Simulation summary

When the (11-20) surface of Mo4GaGeC2 (P-6m2) (6.2 Å film) is calculated with r2SCAN, the work function φ is 4.1 eV.
When CaIn₂Te₂S₂ (C2) is calculated with r2SCAN, the hole eff. mass (directional harmonic avg.) is 1.228 m0.